DFT results

At the PBEsol level, Rh2Ni3 (Immm) shows a longitudinal speed of sound in a polycrystal of 5.730 km/s, a transverse speed of sound in a polycrystal of 3.063 km/s and an elastic Debye temperature of 448.4 K.

At the SevenNet-0 (machine-learned potential) level, ScTiW4 (F-43m) shows a longitudinal speed of sound in a polycrystal of 4.573 km/s, a transverse speed of sound in a polycrystal of 1.922 km/s and an elastic Debye temperature of 246.4 K.

At the r2SCAN level, Ti2NbAl9 (P-3m1) shows a longitudinal speed of sound in a polycrystal of 7.668 km/s, a transverse speed of sound in a polycrystal of 4.502 km/s and an elastic Debye temperature of 595.5 K.

At the PBEsol level, Cu2NiPbO4 (P2/m) (remark: not the ground state) shows a longitudinal speed of sound in a polycrystal of 4.778 km/s, a transverse speed of sound in a polycrystal of 2.143 km/s and an elastic Debye temperature of 306.7 K.

According to PBEsol, Mg2SiTe3Se (Cm) has a longitudinal speed of sound in a polycrystal of 2.977 km/s, a transverse speed of sound in a polycrystal of 1.497 km/s and an elastic Debye temperature of 158.0 K.

At the PBEsol level, FePt5 (Cmmm) shows a longitudinal speed of sound in a polycrystal of 4.492 km/s, a transverse speed of sound in a polycrystal of 2.207 km/s and an elastic Debye temperature of 302.1 K.

At the PBEsol level, Mo2GeSi3 (Cm) shows a longitudinal speed of sound in a polycrystal of 7.965 km/s, a transverse speed of sound in a polycrystal of 5.040 km/s and an elastic Debye temperature of 690.7 K.

At the PBEsol level, Ga6P3NSb2 (Cm) shows a longitudinal speed of sound in a polycrystal of 4.992 km/s, a transverse speed of sound in a polycrystal of 2.791 km/s and an elastic Debye temperature of 336.5 K.